DFT results

When CrGa2S4 (P-3m1, No. 164) (under biaxial strain of -1.5% in the (0001) plane) is calculated with DFT-LDA, the calculated bandgap energy is 0.00 eV.